DFT results

a single Ir adatom on Cu(100) by transition-state theory on r²SCAN+rVV10 (remark: this method missed its lab check on barriers) → hopping rate per path in the easiest direction at 25 °C 3.3e-07 s⁻¹, hopping rate per path in the easiest direction at 100 °C 0.0022 s⁻¹, hopping rate per path in the easiest direction at 250 °C 48 s⁻¹, hopping rate per path in the easiest direction at 400 °C 12000 s⁻¹
loss of one Cl atom from adsorbed TaCl5 to the surface, forming TaCl4* and Cl*, on Al-terminated Al3Ta(110) by r²SCAN+rVV10//rev-vdW-DF2 (remark: the same calculation in rev-vdW-DF2 missed its lab check; the program warned about an electronic state) → E_a from the adsorbed reactant 0.36 eV, E_a,app (from the gas-phase reactant) -2.21 eV
B + Cd system (two neutral atoms in free space), lowest-energy state found, zero impact parameter, as a function of c.m. collision energy by scalar-relativistic CCSD(T) (remark: not checked against measurements) → turning-point distance for a collision energy of 1 eV 1.835 angstrom, turning-point distance for a collision energy of 3 eV 1.632 angstrom, turning-point distance for a collision energy of 10 eV 1.355 angstrom, turning-point distance for a collision energy of 30 eV 1.080 angstrom, turning-point distance for a collision energy of 100 eV 0.812 angstrom, turning-point distance for a collision energy of 300 eV 0.605 angstrom
reaction in which aqueous H2O2 retains its O–O bond while splitting the Ta–N bond of a TaO(OH)2-NHTaO(OH)2 cluster mimicking an oxidized tantalum nitride surface, 1 M etchant, 3 more waters treated explicitly, bond from the metal to the incoming group forms first by PBE0-D3(BJ)/SMD//B3LYP-D4 (remark: this method missed its lab check; the change with temperature is unreliable; rough, as its top isn't a saddle; the metal has fewer neighbors than in many solids, so may react far more easily than its film; the metal may hold too few waters; ωB97M-V's barriers on metals are below measured ones; forms with a further bridge, which can be much lower, were left out) → log10 of the pseudo-first-order Eyring rate constant per bond in s⁻¹ at 80 °C and 1 mol/L etchant 9.0
a-In–Ga–Zn–O with cation ratio In:Ga:Zn = 1:1:2, 14 non-hydroxyl O atoms (those within 4 Å of the defect) at interstitial H (charge +1; as a hydroxyl; nearest metals Zn at 2.3 Å, Zn at 2.5 Å, Ga at 2.5 Å, In at 2.9 Å and Ga at 3.0 Å) by DFT-r2SCAN (remark: not checked against measurements; a learned potential made the glass; without the cell's charged background, about 0.2 eV higher per unit of positive charge) → average O 1s XPS binding-energy shift (initial-state approximation, referenced to the same atoms without the defect) 0.16 eV
an extra Ru atom in amorphous AlN, charge +1, mean over cells by HSE06 on r²SCAN geometries (remark: not checked against measurements; a learned potential made the glass) → ΔE‡ for 10 Å migration from the lowest-energy site 3.15 eV
interstitial H near the interface of amorphous Al2O3 on β-Ga2O3(-201), 1.1 Å from interface 2 in a-Al2O3, bonded to 1 O for q = +1 and to 1 Ga for q = -1 by TASK (remark: one site in one model; one charge is only metastable; the H stays a proton, with its electrons on the stack's own atoms; the same calculation in HSE06 missed its lab check) → (+1/0) defect level above E_V of β-Ga2O3 4.99 eV
silicon (110), monolayer hydrogen-terminated (one H per top Si atom), after 0.8 H per nm² are replaced by fluorine, reaction H(surface) + HF(g) → F(surface) + H2(g), lateral cell area of 1.25 nm² by r²SCAN+rVV10 (remark: this method missed its lab check on metals) → mean reaction energy between zero coverage and this coverage -1.03 eV
BHfRh3 [Pm-3m, #221], cell and coordinates from the r²SCAN meta-GGA by LAK (remark: its Fermi surface is small, so slight doping could change this greatly; it has a gap, or nearly one, in some functional, so may be no metal) → average Fermi velocity 2.90 ×10⁵ m/s
the gas-phase dissociative electron attachment e⁻ + HfMe(NMe2)2 → HfMe(NMe2)⁻ + NMe2 by PBE0-D3(BJ)//ωB97X-D3(BJ) (remark: not checked against measurements) → thermodynamic threshold energy at 0 K 3.64 eV
thermal (plasma-free) ALD of Mo on the (321) face of molybdenum with each Mo((CH3)3CN)2(N(CH3)2)2 dose followed by a dose of H2O, doses: 10 Pa for 2 s then 100 Pa for 10 s, with 5 s purges by a mean-field microkinetic model on rev-vdW-DF2 (worse than guessing on published processes) (remark: this model missed its lab check; every site acts as a step edge in the model; the model has no sink for the precursor's carbon, so any that stays limits growth; saturation is unsure, as dense layers rebuild the surface; self-limited growth) → net Mo GPC at 400 °C 0.74 atoms/nm²
substrate-free Hf0.5Zr0.5O2 film with a thickness of 8 cation layers, cut parallel to the (101) plane of the polar Pca21 crystal, polar axis c, Hf and Zr in alternate planes, in-plane lattice relaxed, with areas as cut, with 1 × (OH⁻ added on the positive face and H⁺ added on the negative face) per 37 Å² cell by LDA on r²SCAN+rVV10 geometries (remark: not checked against measurements; sensitive to the arrangement of H) → vacuum-level shift on going from the negatively to the positively polarised face -0.10 eV
m-HfO2, Co_{i} center, total magnetic moment 1 μB for q = +2 and 2 μB for q = +1 by DD-r²SCAN (remark: a lower electronic state was found; such values missed their lab check) → vertical transition energy for radiative electron capture, initial charge state +2 1.78 eV, vertical absorption energy for exciting an electron from the defect at charge +1 to the conduction band 4.44 eV
N2O adsorbed on Ir(111) by detailed balance with unit sticking on optB88-vdW//rev-vdW-DF2 (remark: the same calculation in rev-vdW-DF2 missed its lab check on binding energies) → base-10 logarithm of the desorption rate constant in s⁻¹ at 200 °C 10.1, base-10 logarithm of the desorption rate constant in s⁻¹ at 300 °C 11.2, base-10 logarithm of the desorption rate constant in s⁻¹ at 400 °C 11.9
Rh + Bi system (two neutral atoms in free space), for the lowest state found, signed by the polarity of the bismuth end by scalar-relativistic r²SCAN → dipole moment at a separation of 0.9 Å 2.76 D, dipole moment at a separation of 1 Å 0.98 D, dipole moment at a separation of 1.1 Å 1.11 D, dipole moment at a separation of 1.2 Å 1.98 D, dipole moment at a separation of 1.3 Å 1.09 D, dipole moment at a separation of 1.4 Å 0.80 D
hexagonal wurtzite Al0.67Sc0.33N having Ca on 6.25% of its cation sites and compensating vacancies on 2.08% of its N sites, zero pressure, one Al29Sc16Ca3N47 SQS by HSE06 on r²SCAN+rVV10 geometries (remark: this method missed its lab check) → theoretical bandgap (counting any defect levels) 3.4 eV
the gas-phase reaction ZnH2 + H2O → ZnH(OH) + H2 by PBE0-D3(BJ) → imaginary frequency of the transition state (absolute value) 1257 1/cm, interatomic distance between oxygen and hydrogen in the transition state, for the bond that breaks 1.285 angstrom, interatomic distance between zinc and hydrogen in the transition state, for the bond that breaks 1.829 angstrom, r_TS(H-H, forming) 0.997 angstrom, transition-state Zn-O bond length (bond being formed) 1.962 angstrom
an O vacancy in amorphous In-Ga oxide (In:Ga = 2:1), mean over samples by DD-PBE0 (remark: a learned potential made the glass; not checked against measurements; some of its traps are shallow in r2SCAN, and may ionise in a larger cell) → depth of the thermodynamic transition level ε(+2/0) below the CBM, using the most stable site for each charge -0.19 eV
gaseous InH2(NiPr2), name: (diisopropylamido)dihydridoindium by ωB97M-V//ωB97X-D3(BJ) (remark: not checked against measurements) → VIE 7.55 eV, adiabatic ionization potential 6.98 eV, EA_ad 0.44 eV, negative-ion vertical detachment energy 1.20 eV
gas-phase reaction Al(CH3)3 + HOSiH2OSiH2OH → Al(OSiH2OSiH2OH)(CH3)2 + CH4, second reactant: a molecular model of a pair of neighbouring silanols; surface modeled: silica by transition-state theory with Eckart tunneling on PW6B95-D3(BJ)//ωB97X-D3(BJ) (remark: not checked against measurements; a proton relay through the neighboring OH wasn't searched, and can be far lower; overstated, as the saddle lies below the reactants) → log10 of the high-pressure-limit rate constant (cm³ molecule⁻¹ s⁻¹) at 100 °C -12.2, log10 of the high-pressure-limit rate constant (cm³ molecule⁻¹ s⁻¹) at 200 °C -12.9, log10 of the high-pressure-limit rate constant (cm³ molecule⁻¹ s⁻¹) at 300 °C -13.4, log10 of the high-pressure-limit rate constant (cm³ molecule⁻¹ s⁻¹) at 400 °C -13.7
4H-CSi [P6_3mc, #186], nearest-neighbor B_{C}–Va_{C} pair, in the most stable geometry along its diffusion pathway by DFT-r2SCAN (remark: a rival form or path lies close; not checked against measurements) → defect relaxation volume in charge state +1 at E_F = E_VBM 4.4 Å^3, defect relaxation volume in charge state +1 at E_F = E_CBM 4.8 Å^3
the aqueous cleavage of the Si-N bond of Si(NH2)3-NHSi(CH3)3 (a cluster model of SiCN) by HF with H3O⁺, 3 further explicit waters, etchant at 1 mol/L, its parts already together, associative path by ωB97M-V/C-PCM//B3LYP-D4 (remark: this method missed its lab check) → free energy of the pre-reaction complex with respect to the isolated reactants at 25 °C -52.0 kJ mol⁻¹, Gibbs energy of activation Δ‡G for TS1 measured from the isolated reactants (formation of the Si-F bond, 25 °C) -30.0 kJ mol⁻¹, ΔG(INT1, adduct) at 25 °C relative to separated reactants -117.2 kJ mol⁻¹, Gibbs free energy of TS2 (Si–O bond formation) relative to the separated reactants at 25 °C -68.2 kJ mol⁻¹, Gibbs free energy of the second intermediate (adduct) relative to the separated reactants at 25 °C -95.9 kJ mol⁻¹, free energy of the third transition state (2 hydrogen transfers) relative to the isolated reactants at 25 °C -71.9 kJ mol⁻¹
RuO4 adsorbed on bare bixbyite Y2O3(111), coverage 0.52 per nm², intact by r²SCAN+rVV10 (remark: the gap nearly closes, so it's sensitive to the cell and method) → min. d(O–Y), adsorbate O to surface Y 2.41 angstrom, maximum change in Ru–O bond length upon adsorption 0.052 angstrom
H + Ca system (two neutral atoms in free space), for the lowest-energy unrestricted determinant found by scalar-relativistic Hartree-Fock (remark: unlike r2SCAN's) → N↑ − N↓ at 0.125 Å separation 1
(101) face of alpha-cristobalite SiO2 carrying 4.9 hydroxyls per square nanometre as single silanols, C atom (bonded to 3 H and Al; C-Al 1.96 Å) of intact adsorbed AlMe2Cl, surface concentration Γ = 0.61 nm⁻² by HSE06 ΔSCF on r²SCAN+rVV10 geometries (remark: its lab check passed, but had no case like this) → carbon 1s ionisation energy referred to the adsorbate-free surface's vacuum level after calibration against a single measured line 289.03 eV
aqueous Si-Si bond breaking by H2O with the aid of 1,2-diaminoethane for silicon modeled as a SiH(SiH3)2-SiH3 cluster, 3 additional explicit water molecules, 1 M etchant, associative mechanism by ωB97M-V/SMD//B3LYP-D4 (remark: this method missed its lab check) → Gibbs energy ΔG of the post-reactive complex relative to the reactants at infinite separation (25 °C) -33.4 kJ mol⁻¹
wurtzite Al0.75Sc0.25N co-doped with Zn (8.33% of cation sites) and Hf (8.33% of cation sites), zero pressure, one Al28Sc12Hf4Zn4N48 SQS by DFT-HSE06 (remark: this method missed its lab check) → theoretical bandgap (counting any defect levels) 3.4 eV
reaction Cu(hfac)(vtms)* + H* → Cu(vtms)* + Hhfac* on Al-terminated θ-CuAl2(001), Hhfac: hexafluoroacetylacetone (enol), hfac: hexafluoroacetylacetonate, vtms: vinyltrimethylsilane, SiC5H12 by rev-vdW-DF2 (remark: this method missed its lab check; only an estimate, as no saddle converged) → reaction barrier referenced to the separately adsorbed reactants 0.81 eV
amorphous CaMgSi2O6 network, reaction Mg-O + H2O → Mg-OH + H-O of one molecule with one Mg-O bond, at one 2.01 Å bond picked as typical, with the attacked Mg bonded to 6 O, and the leaving O to 1 Si, 2 Mg and 1 Ca at angles of 100°, 110° and 126° to the bond by r²SCAN+rVV10 (remark: a learned potential made the glass; other bonds change too) → ZPE(pre-reaction complex) − ZPE(free molecule) − ZPE(empty glass) 0.14 eV
gas-phase reaction CHF3 → CHF2 + F by PBE0-D3(BJ) → bond dissociation enthalpy, ΔH_298 514.6 kJ mol⁻¹, reaction entropy ΔS_r (298 K, 1 bar) 155 J/(mol K)
beta-Ga2O3, S_{O} center, threefold-coordinated O site (two octahedral Ga neighbors), neutral charge state, directionally averaged by r²SCAN + T-matrix and Boltzmann transport (remark: this method missed its lab check) → phonon thermal conductivity at 300 K and a defect density of 1 × 10¹⁷ cm⁻³ 18.7 W m⁻¹ K⁻¹, 300 K lattice thermal conductivity at a defect density of 1E18 cm-3 18.7 W m⁻¹ K⁻¹, κ_lat(300 K) at a defect concentration of 1×10¹⁹ cm⁻³ 18.6 W m⁻¹ K⁻¹, κ_L at 300 K with 1 × 10²⁰ defects/cm³ 17.4 W m⁻¹ K⁻¹, phonon thermal conductivity at 300 K and a defect density of 1 × 10²¹ cm⁻³ 12.6 W m⁻¹ K⁻¹
gaseous W(NH2), name: amidotungsten by B2GP-PLYP-D3(BJ)//ωB97X-D3(BJ) (remark: not checked against measurements) → negative-ion vertical detachment energy 0.90 eV